Computed values

(101)-oriented tetragonal Sn3Y4La2O2 surface (space group #139), 4.6 Å thick film by HSE06 hybrid DFT (remark: doubtful: it includes the strain energy of another functional's geometry) => surface energy σ 0.95 J m-2
(001)-oriented orthorhombic NiYGeSi surface (space group #63), 4.0 Å thick film by r2SCAN meta-GGA => surface energy σ 1.45 J m-2
(110)-oriented tetragonal ZnPd2Sc3 surface (space group #123), 9.3 Å thick film by r²SCAN-L (remark: doubtful: it includes the strain energy of another functional's geometry) => surface energy σ 1.26 J m-2
(110)-oriented tetragonal RhFeTi4 surface (space group #123), 8.5 Å thick film by r2SCAN meta-GGA => surface energy σ 2.19 J m-2
(010)-oriented orthorhombic Sn4Ir surface (space group #68), 11.5 Å thick film by DFT (PBEsol) => surface energy σ 0.69 J m-2
Ta2W2C3Si (space group C2/m), (010) surface, 6.1 Å film by PET-MAD-S 1.6 (machine-learned potential) => surface energy σ 2.52 J m-2
(100)-oriented monoclinic FeTlS2 surface (space group #12), 10.1 Å thick film by DFT-LDA (remark: not the ground state; doubtful: it includes the strain energy of another functional's geometry) => surface energy σ 0.34 J m-2
(001)-oriented orthorhombic CuPSe surface (space group #62), 5.4 Å thick film by HSE06 hybrid DFT (remark: doubtful: it includes the strain energy of another functional's geometry) => surface energy σ 0.95 J m-2
(100)-oriented tetragonal NaRbS surface (space group #129), 4.7 Å thick film by DFT (PBEsol) => surface energy σ 0.28 J m-2
(11-20)-oriented rhombohedral AgF2H surface (space group #166), 9.2 Å thick film by SevenNet-0+D3(BJ) (machine-learned potential) => surface energy σ 0.31 J m-2
Yb2OS2 (space group P21/c), (010) surface, 13.4 Å film by GAM (remark: doubtful: it includes the strain energy of another functional's geometry) => surface energy σ 1.00 J m-2
(100)-oriented orthorhombic Mo2WTa3 surface (space group #65), 11.5 Å thick film by EAM (force field) => surface energy σ 2.19 J m-2
(100)-oriented orthorhombic NiZrGe surface (space group #62), 6.5 Å thick film by DFT (PBEsol) => surface energy σ 2.33 J m-2
(11-20)-oriented trigonal CrMo2VN4 surface (space group #156), 4.2 Å thick film by r²SCAN+rVV10 => surface energy σ 3.16 J m-2
(110)-oriented tetragonal WTaSi4 surface (space group #123), 4.6 Å thick film by HSE06 hybrid DFT (remark: doubtful: it includes the strain energy of another functional's geometry) => surface energy σ 2.40 J m-2
(11-20)-oriented hexagonal ZnAu3 surface (space group #187), 8.7 Å thick film by r2SCAN meta-GGA => surface energy σ 0.90 J m-2
AgAuCuSn (space group P3m1), (11-20) surface, 4.2 Å film by r²SCAN+D3(BJ) (remark: doubtful: it includes the strain energy of another functional's geometry) => surface energy σ 1.03 J m-2
(11-20)-oriented trigonal MnLaSbO6 surface (space group #149), 10.2 Å thick film by vdW-DF-cx (remark: doubtful: it includes the strain energy of another functional's geometry) => surface energy σ 1.45 J m-2
(001)-oriented monoclinic W2Sc2C3 surface (space group #12), 10.3 Å thick film by DFT (PBEsol) => surface energy σ 2.43 J m-2
Li2O (space group P42/mnm), (001) surface, 9.2 Å film by rigid-ion Morse (force field) => surface energy σ 1.03 J m-2
(001)-oriented monoclinic In3Ag2Au5 surface (space group #15), 7.7 Å thick film by HISS (remark: doubtful: it includes the strain energy of another functional's geometry) => surface energy σ 0.80 J m-2
(10-10)-oriented hexagonal Bi2In6Ni surface (space group #189), 13.8 Å thick film by N12 (remark: doubtful: it includes the strain energy of another functional's geometry) => surface energy σ 0.42 J m-2
AuGaS2 (space group Cc), (010) surface, 16.8 Å film by DFT (PBEsol) => surface energy σ 0.36 J m-2
(100)-oriented monoclinic Pd8SbTe2 surface (space group #12), 14.2 Å thick film by DFT (PBEsol) => surface energy σ 0.69 J m-2